Calculations on HfZrMnFe (space group F-43m, #216) with DFT-r2SCAN yield a Hf 5d PDOS at EF (states/eV/Hf atom) of 0.83, a Zr 4d PDOS at EF (states/eV/Zr atom) of 0.79, a Mn 3d PDOS at EF (states/eV/Mn atom) of 1.14 and a Fe 3d PDOS at EF (states/eV/Fe atom) of 0.61.
Calculations on skutterudite TbRu4P12 with DFT-r2SCAN yield a Tb 5d PDOS at EF (states/eV/Tb atom) of 0.072, a Ru 4d PDOS at EF (states/eV/Ru atom) of 0.21 and a P 3p PDOS at EF (states/eV/P atom) of 0.23.
Calculations on Sc2V3Ge4 (space group Pnma, #62) with DFT-r2SCAN yield a Sc 3d PDOS at EF (states/eV/Sc atom) of 0.33, a V 3d PDOS at EF (states/eV/V atom) of 0.69, a Ge 4s PDOS at EF (states/eV/Ge atom) of 0.006 and a Ge 4p PDOS at EF (states/eV/Ge atom) of 0.096.
With DFT-r2SCAN, we obtain for Pd5PtIn6 (space group Cmmm, #65) a Pd 4d PDOS at EF (states/eV/Pd atom) of 0.18, a Pt 5d PDOS at EF (states/eV/Pt atom) of 0.24, an In 5s PDOS at EF (states/eV/In atom) of 0.074 and an In 5p PDOS at EF (states/eV/In atom) of 0.26.
Calculations on Ti2CrRh9 (space group P4/mmm, #123) with DFT-r2SCAN yield a Ti 3d PDOS at EF (states/eV/Ti atom) of 0.50, a Cr 3d PDOS at EF (states/eV/Cr atom) of 1.11 and a Rh 4d PDOS at EF (states/eV/Rh atom) of 0.67.
With DFT-r2SCAN, we obtain for Ca3Pd8Ga (space group R3m, #160) a Ca 3d PDOS at EF (states/eV/Ca atom) of 0.097, a Pd 4d PDOS at EF (states/eV/Pd atom) of 0.45, a Ga 4s PDOS at EF (states/eV/Ga atom) of 0.032 and a Ga 4p PDOS at EF (states/eV/Ga atom) of 0.21.
Calculations on Ac3MnRe2N8 (space group P-3m1, #164) with DFT-r2SCAN yield a Mn 3d PDOS at EF (states/eV/Mn atom) of 0.44, an Ac 6d PDOS at EF (states/eV/Ac atom) of 0.11, an Ac 5f PDOS at EF (states/eV/Ac atom) of 0.041, a Re 5d PDOS at EF (states/eV/Re atom) of 0.41 and a N 2p PDOS at EF (states/eV/N atom) of 0.063.
Calculations on NiPd4Se8 (space group R-3m, #166) with DFT-r2SCAN yield a Ni 3d PDOS at EF (states/eV/Ni atom) of 0.17, a Pd 4d PDOS at EF (states/eV/Pd atom) of 0.20 and a Se 4p PDOS at EF (states/eV/Se atom) of 0.22.
Calculations on Nb5CrRu10B4 (space group P4/m) with DFT-r2SCAN yield a Nb 4d PDOS at EF (states/eV/Nb atom) of 0.40, a Cr 3d PDOS at EF (states/eV/Cr atom) of 1.01, a Ru 4d PDOS at EF (states/eV/Ru atom) of 0.24 and a B 2p PDOS at EF (states/eV/B atom) of 0.061.
With DFT-r2SCAN, we obtain for TiW3Fe8 (space group P3m1, #156) a Ti 3d PDOS at EF (states/eV/Ti atom) of 1.32, a W 5d PDOS at EF (states/eV/W atom) of 1.20 and a Fe 3d PDOS at EF (states/eV/Fe atom) of 0.57.
With DFT-r2SCAN, we obtain for Mg13Ir3 (space group R-3c) an Ir 5d PDOS at EF (states/eV/Ir atom) of 0.51.
With DFT-r2SCAN, we obtain for Ca2RuCu3Ge4 (space group P-4m2, #115) a Ca 3d PDOS at EF (states/eV/Ca atom) of 0.35, a Ru 4d PDOS at EF (states/eV/Ru atom) of 1.37, a Cu 3d PDOS at EF (states/eV/Cu atom) of 0.16, a Ge 4s PDOS at EF (states/eV/Ge atom) of 0.059 and a Ge 4p PDOS at EF (states/eV/Ge atom) of 0.42.
Calculations on La2Ni3Zn5 (space group P-4m2) with DFT-r2SCAN yield a La 5d PDOS at EF (states/eV/La atom) of 0.65, a La 4f PDOS at EF (states/eV/La atom) of 0.093, a Ni 3d PDOS at EF (states/eV/Ni atom) of 0.53 and a Zn 3d PDOS at EF (states/eV/Zn atom) of 0.008.
Calculations on Y3ScPd4 (space group Pmmm, #47) with DFT-r2SCAN yield an Y 4d PDOS at EF (states/eV/Y atom) of 0.67, a Sc 3d PDOS at EF (states/eV/Sc atom) of 0.77 and a Pd 4d PDOS at EF (states/eV/Pd atom) of 0.17.
With DFT-r2SCAN, we obtain for SrScPd2Al4 (space group Amm2, #38) a Sr 4d PDOS at EF (states/eV/Sr atom) of 0.53, a Sc 3d PDOS at EF (states/eV/Sc atom) of 1.16, a Pd 4d PDOS at EF (states/eV/Pd atom) of 0.13 and an Al 3p PDOS at EF (states/eV/Al atom) of 0.46.
Calculations on Ca3Ru4Ga4 (space group I-43m, #217) with DFT-r2SCAN yield a Ca 3d PDOS at EF (states/eV/Ca atom) of 0.13, a Ru 4d PDOS at EF (states/eV/Ru atom) of 0.53, a Ga 4s PDOS at EF (states/eV/Ga atom) of 0.019 and a Ga 4p PDOS at EF (states/eV/Ga atom) of 0.18.
Calculations on ErHg (space group Pm-3m, #221) with DFT-r2SCAN yield an Er 5d PDOS at EF (states/eV/Er atom) of 0.90 and a Hg 5d PDOS at EF (states/eV/Hg atom) of 0.032.
With DFT-r2SCAN, we obtain for YPtIn2 (space group Cmcm) an Y 4d PDOS at EF (states/eV/Y atom) of 0.64, a Pt 5d PDOS at EF (states/eV/Pt atom) of 0.14, an In 5s PDOS at EF (states/eV/In atom) of 0.026 and an In 5p PDOS at EF (states/eV/In atom) of 0.25.
With r²SCAN+rVV10, we obtain for InSn2Bi (space group Pmmn, #59) an In 5s PDOS at EF (states/eV/In atom) of 0.13, an In 5p PDOS at EF (states/eV/In atom) of 0.24, a Sn 5s PDOS at EF (states/eV/Sn atom) of 0.068, a Sn 5p PDOS at EF (states/eV/Sn atom) of 0.36, a Bi 6s PDOS at EF (states/eV/Bi atom) of 0.039 and a Bi 6p PDOS at EF (states/eV/Bi atom) of 0.46.
With DFT-r2SCAN, we obtain for AgAu14Sn (space group P4/mmm) an Ag 4d PDOS at EF (states/eV/Ag atom) of 0.047, an Au 5d PDOS at EF (states/eV/Au atom) of 0.11, a Sn 5s PDOS at EF (states/eV/Sn atom) of 0.16 and a Sn 5p PDOS at EF (states/eV/Sn atom) of 0.54.
With DFT-r2SCAN, we obtain for Mg3Ag3In2 (space group Pmmn) an Ag 4d PDOS at EF (states/eV/Ag atom) of 0.031, an In 5s PDOS at EF (states/eV/In atom) of 0.051 and an In 5p PDOS at EF (states/eV/In atom) of 0.41.
With DFT-r2SCAN, we obtain for Ti2RuGa2 (space group P4/mbm, #127) a Ti 3d PDOS at EF (states/eV/Ti atom) of 0.28, a Ru 4d PDOS at EF (states/eV/Ru atom) of 0.22, a Ga 4s PDOS at EF (states/eV/Ga atom) of 0.004 and a Ga 4p PDOS at EF (states/eV/Ga atom) of 0.039.
Calculations on SrMg3Si2 (space group C2/m, #12) with DFT-r2SCAN yield a Sr 4d PDOS at EF (states/eV/Sr atom) of 0.25 and a Si 3p PDOS at EF (states/eV/Si atom) of 0.60.
Calculations on Pd2CuGe4 (space group R-3m, #166) with DFT-r2SCAN yield a Pd 4d PDOS at EF (states/eV/Pd atom) of 0.21, a Cu 3d PDOS at EF (states/eV/Cu atom) of 0.14, a Ge 4s PDOS at EF (states/eV/Ge atom) of 0.081 and a Ge 4p PDOS at EF (states/eV/Ge atom) of 0.33.
Calculations on MgRuGe4 (space group I4/mcm) with DFT-r2SCAN yield a Ru 4d PDOS at EF (states/eV/Ru atom) of 0.20, a Ge 4s PDOS at EF (states/eV/Ge atom) of 0.039 and a Ge 4p PDOS at EF (states/eV/Ge atom) of 0.098.
Calculations on CaLa2N (space group P-3m1, #164) with r²SCAN+rVV10 yield a Ca 3d PDOS at EF (states/eV/Ca atom) of 0.31, a La 5d PDOS at EF (states/eV/La atom) of 0.45, a La 4f PDOS at EF (states/eV/La atom) of 0.058 and a N 2p PDOS at EF (states/eV/N atom) of 0.055.
Calculations on BaInGa (space group P4/nmm) with DFT-r2SCAN yield a Ba 5d PDOS at EF (states/eV/Ba atom) of 0.13, an In 5s PDOS at EF (states/eV/In atom) of 0.033, an In 5p PDOS at EF (states/eV/In atom) of 0.096, a Ga 4s PDOS at EF (states/eV/Ga atom) of 0.009 and a Ga 4p PDOS at EF (states/eV/Ga atom) of 0.15.
Calculations on Sr10Ca (space group C2/m) with DFT-r2SCAN yield a Sr 4d PDOS at EF (states/eV/Sr atom) of 0.54 and a Ca 3d PDOS at EF (states/eV/Ca atom) of 0.33.
Calculations on LaAu2GaAl (space group P4/nmm) with DFT-r2SCAN yield a La 5d PDOS at EF (states/eV/La atom) of 1.03, a La 4f PDOS at EF (states/eV/La atom) of 0.10, an Au 5d PDOS at EF (states/eV/Au atom) of 0.12, a Ga 4s PDOS at EF (states/eV/Ga atom) of 0.058, a Ga 4p PDOS at EF (states/eV/Ga atom) of 0.36 and an Al 3p PDOS at EF (states/eV/Al atom) of 0.58.
With DFT-r2SCAN, we obtain for Ti6MoAl3 (space group P2_1/m, #11) a Ti 3d PDOS at EF (states/eV/Ti atom) of 0.86, a Mo 4d PDOS at EF (states/eV/Mo atom) of 0.28 and an Al 3p PDOS at EF (states/eV/Al atom) of 0.17.
With DFT-r2SCAN, we obtain for InZr4N3 (space group P6_3/mmc, #194) an In 5s PDOS at EF (states/eV/In atom) of 0.022, an In 5p PDOS at EF (states/eV/In atom) of 0.098, a Zr 4d PDOS at EF (states/eV/Zr atom) of 0.42 and a N 2p PDOS at EF (states/eV/N atom) of 0.053.
Calculations on Sc4Co2CuGa (space group R-3m) with DFT-r2SCAN yield a Sc 3d PDOS at EF (states/eV/Sc atom) of 0.55, a Co 3d PDOS at EF (states/eV/Co atom) of 0.22, a Cu 3d PDOS at EF (states/eV/Cu atom) of 0.15, a Ga 4s PDOS at EF (states/eV/Ga atom) of 0.012 and a Ga 4p PDOS at EF (states/eV/Ga atom) of 0.12.